Task: estimate the r2SCAN+U result for La5NiFe4O15 (space group C2/m).
Answer: V/N 12 Å^3/atom

Q: What does r2SCAN give for NiCoTe<sub>6</sub> (space group #148)?
A: The ΔH<sub>f</sub> is 0.0 eV per atom.

Task: estimate the r2SCAN result for Sr<sub>3</sub>Pt<sub>7</sub>Au<sub>2</sub> (space group #166).
Answer: volume-normalized absorption cross section of a small nanosphere in water (400–700 nm) 18 μm²/μm³ and volume-normalized absorption cross section of a small nanosphere in water (700–1350 nm) 4.1 μm²/μm³

Task: estimate the r2SCAN result for La<sub>2</sub>NiGe<sub>3</sub> (space group #69).
Answer: rigidity modulus 56.8 GPa, elastic modulus 140 GPa, Poisson's ratio σ 0.23, mass density 6.88 g/cc, B 86.4 GPa and universal anisotropy index (5G_V/G<sub>R</sub> + K<sub>V</sub>/K<sub>R</sub> − 6) 0.07

Task: estimate the r2SCAN result for Sr<sub>3</sub>Ca<sub>12</sub>Zn (space group #123).
Answer: unscreened Drude plasma frequency ħω_p 2.83 eV, minimum principal-axis bare plasma energy ħω_p,min 2.55 eV, energy of the lowest-lying plasmon 4.26 eV, extent of the optically clear region above the plasmon energy 0.00 eV, plasmonic quality factor −ε<sub>1</sub>/ε<sub>2</sub> at 633 nm 2.0 and total solar absorptance of an opaque surface 27 %

Task: estimate the r2SCAN result for TlOs(SO<sub>4</sub>)<sub>2</sub> (space group #12).
Answer: V/N 14 Å^3/atom

Q: What does r2SCAN+U give for Li2CdNiF6 (space group R3)?
A: The ΔH<sub>f</sub> is -2.7 eV per atom.

Q: What does r2SCAN give for BiPd<sub>2</sub>F<sub>11</sub> (space group #140)?
A: The electron occupation of the 2p subshell per fluorine atom is 5.5 and the occupied F 2p band center relative to the valence band maximum is -2.95 eV.

Q: What does r2SCAN give for Ag3Mg2Se6U (space group C2/m)?
A: The nearest-neighbour Mg–Se distance is 2.73 Å, the nearest-neighbour U–Se distance is 2.78 Å and the nearest-neighbour Ag–Se distance is 2.79 Å.

Task: estimate the r2SCAN result for Y<sub>2</sub>Pt<sub>4</sub>Al<sub>3</sub>Si (space group #115).
Answer: average QTAIM atomic volume of Y 15.3 Å3, average QTAIM atomic volume of Pt 28.8 Å3, average QTAIM atomic volume of Al 6.5 Å3 and average QTAIM atomic volume of Si 13.5 Å3

Q: What does r2SCAN+rVV10 give for Rb<sub>2</sub>Ag<sub>2</sub>SnTe<sub>4</sub> (space group #42)?
A: The conduction-band density-of-states effective mass is 0.39 m0, the conduction band effective density of states N<sub>c</sub> at 300 K is 6.1e+18 per cm³, the energy of the next conduction band above the lowest one is 1.87 eV, the m<sub>h</sub> is 0.62 m0, the m*<sub>DOS</sub>,h is 0.91 m0 and the 300 K effective density of valence-band states N<sub>V</sub> is 2.2e+19 per cm³.

Q: What does HSE06 give for ReSbO<sub>6</sub> (space group #11)?
A: The theoretical VBM–CBM gap is 3.0 eV.

Q: What does r2SCAN give for Ba<sub>2</sub>AmIrO<sub>6</sub> (space group #225)?
A: The theoretical band gap with SOC is 0.00 eV.

Q: What does r2SCAN give for TaPd<sub>4</sub>Pt (space group #12)?
A: The reflectance at a wavelength of 450 nm is 60 %, the reflectance at a wavelength of 550 nm is 58 %, the reflectance at a wavelength of 633 nm is 57 % and the reflectance at a wavelength of 650 nm is 57 %.

Task: estimate the r2SCAN+rVV10 result for Rb3HIBr (space group C2/m).
Answer: ⟨q<sub>Bader</sub>⟩(Rb) 0.81 e, ⟨q<sub>Bader</sub>⟩(H) -0.78 e, ⟨q<sub>Bader</sub>⟩(I) -0.82 e and ⟨q<sub>Bader</sub>⟩(Br) -0.85 e

Q: What does r2SCAN give for ZrFeCoGa (space group #216)?
A: The theoretical VBM–CBM gap is 0.0 eV.

Q: What does r2SCAN give for MgIr<sub>2</sub>O<sub>6</sub> (space group #150)?
A: The Ir 5d projected DOS at the Fermi level (states/eV per Ir atom) is 0.99 and the O 2p projected DOS at the Fermi level (states/eV per O atom) is 0.35.

Q: What does r2SCAN give for Sc<sub>2</sub>Zr<sub>2</sub>CBi<sub>2</sub> (space group #139)?
A: The elastic stiffness constant C<sub>11</sub> is 164 GPa, the elastic stiffness constant C<sub>12</sub> is 46.0 GPa, the elastic stiffness constant C<sub>13</sub> is 38.4 GPa, the elastic stiffness constant C<sub>33</sub> is 164 GPa, the elastic stiffness constant C<sub>44</sub> is 21.6 GPa and the elastic stiffness constant C<sub>66</sub> is 21.3 GPa.

Task: estimate the r2SCAN result for Ba<sub>3</sub>ZnSi<sub>3</sub> (space group #44).
Answer: unscreened Drude plasma frequency ħω_p 1.64 eV, minimum principal-axis bare plasma energy ħω_p,min 0.34 eV, energy of the lowest-lying plasmon 10.61 eV, interband transition threshold 0.34 eV, total solar absorptance of an opaque surface 58 % and T<sub>vis</sub> of a 10 nm film 35 %

Q: What does r2SCAN give for M-ErTaO<sub>4</sub>?
A: The elastic stiffness constant C<sub>11</sub> is 305 GPa, the elastic stiffness constant C<sub>12</sub> is 92.1 GPa, the elastic stiffness constant C<sub>13</sub> is 163 GPa, the elastic stiffness constant C<sub>22</sub> is 261 GPa, the elastic stiffness constant C<sub>23</sub> is 99.6 GPa and the elastic stiffness constant C<sub>33</sub> is 308 GPa.

Q: What does r2SCAN give for SrPdPuS<sub>3</sub> (space group #11)?
A: The magnetization M is 0.8 Bohr magnetons per atom.

Task: estimate the r2SCAN result for VMnRu<sub>2</sub> (space group #123).
Answer: fractional change in magnetic moment per fractional change in volume 0.61 and B 219 GPa

Task: estimate the r2SCAN result for Hg<sub>4</sub>As<sub>2</sub>O<sub>7</sub> (space group #62).
Answer: valence-band separation E<sub>v1</sub> − E<sub>v2</sub> 0.03 eV

Task: estimate the r2SCAN result for Y<sub>3</sub>RhIr<sub>2</sub> (space group #123).
Answer: interband ε<sub>2</sub> averaged over 800–2500 nm 49

Task: estimate the r2SCAN+rVV10 result for Ba<sub>4</sub>Pd<sub>2</sub>Bi<sub>5</sub> (space group #10).
Answer: Ba 5d projected DOS at the Fermi level (states/eV per Ba atom) 0.27, Pd 4d projected DOS at the Fermi level (states/eV per Pd atom) 0.21, Bi 6s projected DOS at the Fermi level (states/eV per Bi atom) 0.029 and Bi 6p projected DOS at the Fermi level (states/eV per Bi atom) 0.49

Q: What does r2SCAN give for Fe6Pd5Pt (space group Immm)?
A: The ⟨q<sub>Bader</sub>⟩(Fe) is 0.61 e, the ⟨q<sub>Bader</sub>⟩(Pd) is -0.55 e and the ⟨q<sub>Bader</sub>⟩(Pt) is -0.95 e.

Q: What does r2SCAN+rVV10 give for PdAu<sub>2</sub>Bi<sub>4</sub> (space group #12)?
A: The elastic stiffness constant C<sub>44</sub> is 20.2 GPa, the elastic stiffness constant C<sub>55</sub> is 24.1 GPa, the elastic stiffness constant C<sub>66</sub> is 20.8 GPa, the elastic stiffness constant C<sub>15</sub> is -12.6 GPa, the elastic stiffness constant C<sub>25</sub> is -2.3 GPa and the elastic stiffness constant C<sub>35</sub> is 1.2 GPa.

Task: estimate the r2SCAN result for Sr3Pt4In4 (space group Immm).
Answer: Sr 4d projected DOS at the Fermi level (states/eV per Sr atom) 0.30, Pt 5d projected DOS at the Fermi level (states/eV per Pt atom) 0.20, In 5s projected DOS at the Fermi level (states/eV per In atom) 0.063 and In 5p projected DOS at the Fermi level (states/eV per In atom) 0.56

Q: What does r2SCAN give for VFe<sub>4</sub>Ir (space group #12)?
A: The product of resistivity and electron mean free path along the least favourable axis is 11.7 ×10⁻¹⁶ Ω m² and the degree of transport spin polarisation is -4 %.

Task: estimate the r2SCAN result for Zr<sub>2</sub>Fe<sub>3</sub>Ni (space group #194).
Answer: V/N 15 Å^3/atom

Task: estimate the r2SCAN+rVV10 result for Y<sub>8</sub>Pt<sub>3</sub>Te<sub>4</sub>S (space group #166).
Answer: ⟨q<sub>Bader</sub>⟩(Y) 1.76 e, ⟨q<sub>Bader</sub>⟩(Pt) -2.30 e, ⟨q<sub>Bader</sub>⟩(Te) -1.40 e and ⟨q<sub>Bader</sub>⟩(S) -1.59 e

Q: What does r2SCAN+U give for LaFe<sub>4</sub>Cm<sub>3</sub>O<sub>12</sub> (space group #6)?
A: The ΔH<sub>f</sub> is -2.7 eV per atom.